AsF3 (P6_3/mmc) was studied in HSE06, where its onset of the high-absorption region (α ≥ 10/μm) equals 4.943 eV, its R(589 nm) equals 11.77 %, its refractive index at 589 nm equals 2.045, its extinction coefficient k at 589 nm equals 0.000, its refractive index at 193 nm equals 2.769 and its extinction coefficient k at 193 nm equals 1.115.
SnGeSc4Se8 (R3m) was studied in LDA, where its electron band mass equals 0.96 m_0.
GaAl5P5As (P3m1) (biaxially strained by -2.4% in the (0001) plane) was studied in vdW-DF3-opt1, where its computed Eg equals 0.93 eV.
Within AM05, Sc2GeO5 (C2/c) (-2% uniaxial strain along [010]) is found to have an electron band mass of 1.16 m_0.
Within PBEsol, CsBaH3 (Pm-3m) is found to have a bulk elastic modulus of 17 GPa.
Within LDA, Bi3SbS3 (P21/m) (-2% biaxial strain in the (100) plane) is found to have an electron band mass of 0.38 m_0.
Within MS1, BaRuO4 (I4_1/a) (fixed CaRuO4 cell) is found to have a maximum spin magnetic moment on a single atom of 1.051 Bohr magnetons.
Within HSE06, Ta2O5 (C2/m) (+3% shear strain between [001] and [010]) is found to have an onset of the high-absorption region (α ≥ 10/μm) of 5.214 eV, a R(589 nm) of 8.615 %, a refractive index at 589 nm of 1.831, an extinction coefficient k at 589 nm of 0.000, a refractive index at 193 nm of 2.079 and an extinction coefficient k at 193 nm of 0.582. In experiments on unstrained Ta2O5 (phase not stated), the refractive index is 2.27 (at 488 nm).